DFT results

ZnSbAs in No. 156 / rev-vdW-DF2 / bulk modulus B: 52 GPa
SrCa2PbSe4 in P2/m / GLLB-SC / hole effective mass (harmonic mean over directions): 0.866 m0
Sr3P2 in C2/m / BLYP / m_e*: 0.24 m0
CrB-type scandium monosilicide, uniaxial strain ∥ [010]: -1% / r2SCAN meta-GGA / density of electronic states g(E) within roughly 0.2 eV on either side of the Fermi level: 0.481 states/eV per atom / average Fermi velocity: 4.642 10⁵ m/s / strain energy: 1.359 meV/atom / stress along the uniaxial loading direction (positive for tension): -2.464 GPa
BiIrZr in No. 216 / PET-OMAD-S (machine-learned potential) / Hill shear modulus: 42.22 GPa / VRH Young's modulus: 114.4 GPa / elastic tensor component C11: 188.1 GPa / elastic tensor component C12: 103.2 GPa / elastic tensor component C44: 42.08 GPa / ν_VRH: 0.355
LaBrI2 in No. 63, +3% isotropic strain within the (010) plane / HSE06+D3 / volume per atom: 39.8 Å³ per atom
ordered AgAl0.5Ga0.5STe in No. 1 / evGW@r2SCAN / calculated band-gap energy: 2.29 eV
ordered Mg0.5Zn0.5S in No. 166 / SevenNet-0 (machine-learned potential) / lowest q = 0 optical phonon frequency ν_opt (minus sign if imaginary): 73.13 cm-1